## ordered AlP<sub>0.375</sub>As<sub>0.5</sub>Sb<sub>0.125</sub> [Pm, #6]
DFT (PBEsol) results
remark: doubtful
static dielectric constant: 11.5

## Nb2V4N3 [C2]
DFT-LDA results
volume: 11.1 Å³ per atom

## ordered MgSe<sub>0.75</sub>S<sub>0.25</sub> [P6<sub>3</sub>mc, #186]
DFT (PBEsol) results
κ<sub>l</sub>,avg (300 K): 8.914 W/(m·K)
lattice thermal conductivity κ<sub>⊥</sub> (normal to c) at 300 K: 8.342 W/(m·K)
phonon thermal conductivity along the c-axis at 300 K: 10.06 W/(m·K)
isotopically pure lattice thermal conductivity κ<sub>pure</sub> at 300 K, averaged over x, y and z: 9.293 W/(m·K)

## BaMn<sub>2</sub>Sb<sub>2</sub>O [P4/mmm, #123]
DFT (PBEsol) results
density of states within about 0.4 eV of the Fermi energy: 0.614 states/eV per atom
isotropic shear modulus μ (Hill approximation): 30.04 GPa
modulus of elasticity (Hill average): 77.57 GPa
highest phonon frequency at q = 0 for the cell used in the calculation: 372.9 1/cm
max. atomic spin moment m<sub>s</sub>: 2.988 μB
polycrystalline Poisson's ratio ν (Hill average): 0.291

## MgWPt<sub>2</sub> [P4/mmm, #123]
r2SCAN+D3(BJ)-ATM results
volume: 15.3 Å³ per atom

## In<sub>3</sub>Ga<sub>3</sub>S<sub>3</sub>Te<sub>2</sub>Se [P31m, #157]
rVV10 results
lowest zone-center optical phonon frequency (negative if imaginary): 47.05 1/cm

## Zn<sub>2</sub>SnTe<sub>4</sub> [I-4, #82]
r2SCAN+D3(BJ) results
volume: 31.5 Å³ per atom

## CrMo<sub>3</sub>Ru<sub>2</sub> [R-3m, #166]
TM results
volume: 14.6 Å³ per atom

## Na₂TlPSe₄ [I-42m]
r2SCAN meta-GGA results
lattice constant a: 7.424 Å
length of lattice vector c: 8.239 Å
volumetric mass density: 4.368 g/cm^3
mean distance to the closest neighbouring atom: 2.529 Å
minimum first-shell distance around Tl: 3.435 Å
d<sub>max</sub> from Tl to its first coordination shell: 4.245 Å

## LiNbRhGa [F-43m]
r2SCAN meta-GGA results
volume: 14.2 Å³ per atom

## RhAsO4 [Cmmm]
HSE06 hybrid DFT results
remark: doubtful
computed minimum direct band gap: 1.041 eV

## Zn2STe [P3m1]
PET-OMat-S (machine-learned potential) results
volume: 24.8 Å³ per atom

## Ti<sub>6</sub>Al<sub>3</sub>CN<sub>2</sub> [C2/m, #12]
AM05 results
volume: 13.2 Å³ per atom

## Nb<sub>2</sub>CuCS<sub>2</sub> [P3m1, #156]
LAK results
computed E<sub>gap</sub>: 0.00 eV

## ScAgSSe [Cm, #8], -1% biaxial strain in the (010) plane
PBE0 results
computed E<sub>gap</sub>: 2.32 eV

## SiGe<sub>5</sub>P<sub>6</sub> [Cm, #8]
HSEsol results
remark: doubtful
computed minimum direct band gap: 1.380 eV